First-principles data

crystal, case, functional, remark, result
the reaction Ru(cymene)(chd)* → Ru(cyclo[C(C(CH3)2)CHCHC(CH3)CHCH])(chd)* + H* on Ru(0001) precovered with 5.7 CO per nm², "1.59 nm² cell, chd: 1,3-cyclohexadiene, cymene: p-cymene", optB88-vdW//rev-vdW-DF2, the same calculation in rev-vdW-DF2 missed its lab check on clean surfaces' barriers; any barrier to entering the layer is left out, apparent activation energy relative to the gas-phase reactant -1.39 eV
gaseous WF5(NiPr2), name: (diisopropylamido)pentafluorotungsten, ωB97M-V without VV10//ωB97X-D3(BJ), not checked against measurements, "α_iso (static, electronic) 19.4 Å^3"
elementary step N2* → 2N* on Rh(211) in the presence of 9.4 NH* per nm², supercell area of 1.07 nm², harmonic transition-state theory on rev-vdW-DF2, "this method missed its lab check on clean surfaces' barriers; the barrier may be too high, as the path starts above the reactants' lowest state; the layer rearranges into a higher form than its reference, and a lower one may exist", "200 °C forward rate constant, log10(k/s⁻¹) -17.5; 300 °C forward rate constant, log10(k/s⁻¹) -12.5; 400 °C forward rate constant, log10(k/s⁻¹) -9.0; common logarithm of the reaction probability per surface collision from the gas phase at 300 °C, layer blocking not included -25.7"
non-crystalline InGaZnO4, "Zn atom (bonded to 4 O; to 5 O without the defect; 3.42 Å from the defect) at an O vacancy holding two H (charge 0; as one H on metal and a hydroxyl; the missing O was bonded to 3 In; nearest metals In at 2.0 Å, In at 2.2 Å, In at 2.3 Å, Zn at 3.0 Å and In at 3.2 Å)", HSE06 on r2SCAN geometries, such values missed their lab check; a learned potential made the glass; includes a lasting rearrangement of the glass, electric quadrupole interaction constant C_Q(⁶⁷Zn) -33.7 MHz
"SiO2(101) (α-cristobalite, 4.9 single silanols/nm²)", "reaction In-O-H* + SiCl4 → In-O-SiCl3* + HCl (next cycle's ligand exchange; following O-H* + InMe3 → O-InMe2* + CH4 and then O-InMe2* + H2O → O-InMe(OH)* + CH4 and then O-InMe(OH)* + H2O → O-In(OH)2* + CH4; the grafted In is bonded to one O and one OH of the surface), cell area 1.63 nm²", transition-state theory on rev-vdW-DF2//r2SCAN+rVV10, r2SCAN+rVV10 missed its lab check on barriers; a lower path may exist; other bonds change too; the starting surface has a lower form, log10 of the barrier-crossing rate in s⁻¹ per vacant site from the gas phase at 100 °C and 1 Torr 1.2; log10 of the barrier-crossing rate in s⁻¹ per vacant site from the gas phase at 200 °C and 1 Torr 1.1; log10 of the barrier-crossing rate in s⁻¹ per vacant site from the gas phase at 300 °C and 1 Torr 1.1; log10 of the barrier-crossing rate in s⁻¹ per vacant site from the gas phase at 400 °C and 1 Torr 1.1; log10(k/s⁻¹) for barrier crossing from an intermediate at 100 °C -0.6; log10(k/s⁻¹) for barrier crossing from an intermediate at 200 °C 2.1
"zinc-blende SiC (3C, F-43m) with 6.25% Pb substitution on the C sublattice (3.0×10²¹ dopants/cm³)", "non-SOC calculation, ordered array of neutral impurities, host at its undoped r2SCAN lattice constants", TASK on r2SCAN geometries, not checked against measurements; the doped cell is a semimetal; the conduction band edge is ill-defined, doping-induced shift of the lowest level of the split conduction band edge -1.042 eV; spectral weight of the lowest sublevel of the split CBM 29 %; dopant-induced shift of the second-lowest CBM sublevel 0.319 eV; spectral weight of the first excited sublevel of the split conduction band minimum (CBM) 62 %
β-Ga2O3 (010) surface without adsorbates, "N atom (in C4H12N2Si; bonded to 2 C and Si) of reacted SiH(NMe2)3 (split into C4H12N2Si (on Ga and O), H (on Ga) and C2H6N (on Ga)), adsorbate coverage of 0.73 per nm²", r2SCAN ΔSCF on r2SCAN+rVV10 geometries, "its lab check passed, but had no case like this; the surface is metastable, as it has a lower form; other products may be lower", "N 1s core ionization energy (relative to the vacuum level of the surface with no adsorbate, calibrated using one experimental peak) 404.57 eV"
"hydroxylated α-Al2O3(0001), with 15.3 bridging OH per nm²", "C atom (in a molecule with no bond to the surface; bonded to 3 H and C; one of 12 alike) of intact adsorbed Hf(OtBu)4, coverage 0.73 per nm²", r2SCAN ΔSCF on r2SCAN+rVV10 geometries, "its lab check passed, but had no case like this", "C 1s core ionization energy (relative to the vacuum level of the surface with no adsorbate, calibrated using one experimental peak) 289.22 eV"
α-GaN, "Ca-for-Ga substitution next to a Ca-for-Ga substitution (Ca(Ga)–Ca(Ga)), charge -1, spin 1/2, about Cs symmetry, nucleus: Ga with 4 N at 1.94 to 1.95 Å, 4.49 Å from the atom with the most spin, mean of 2 alike", HSE06, the isotropic part lacks core polarization, Fermi contact term for ⁶⁹Ga -3.20 MHz; anisotropic part (A∥ − a_iso)/2 of the ⁶⁹Ga hyperfine interaction 0.23 MHz
bilayer of GaSe-type Ga2SSe (Se-Ga-Ga-S from the bottom) on ZrS2 in AbC BaaB stacking, "stacking written from the bottom layer up, anion sites capitalized, lattice mismatch fully accommodated by strain", r2SCAN+rVV10, not checked against measurements, energy relative to AbC AccA stacking 14.45 meV per unit cell; perpendicular distance between facing atomic planes of neighbouring layers 3.229 Å; electrostatic potential offset between vacuum plateaus (top minus bottom) -208.3 mV; interlayer shear frequency ω_S in the rigid-layer model 12.7 cm^-1; LB mode frequency (rigid-layer approximation) 31.6 cm^-1; 2D electron density lost by the bottom layer to the top layer -0.45 ×10¹² cm⁻²
Cl-covered Ge(001)-2×1, "reaction SiH2(g) + Cl* → SiH2Cl* (insertion in a surface bond) at a surface Ge atom, 2.56 nm² cell", RPBE//r2SCAN+rVV10, not checked against measurements; a barrierless path may exist; a lower path may exist; other bonds change too, E_a (relative to the path's starting point) 0.81 eV; activation energy for the back reaction 2.47 eV
A-type La2O3, "Zr-for-La substitution next to a H interstitial (Zr(La)–H(i)), charge +1, spin 1/2, about C1 symmetry, nucleus: H with 1 O at 1.02 Å, 1 Zr at 2.42 Å and 3 La at 2.69 to 2.91 Å, part of the defect and with the most spin", HSE06, this charge is never the stable one, A_iso(¹H) 7.50 MHz; ¹H anisotropic hyperfine constant b (A∥ = a + 2b) 28.2 MHz; spin-up minus spin-down electron count in the atom's Voronoi cell 0.342 electrons; atomic s spin population ρ_s (PAW sphere) 0.004 electrons; p-orbital spin population in the atom's PAW sphere 0.020 electrons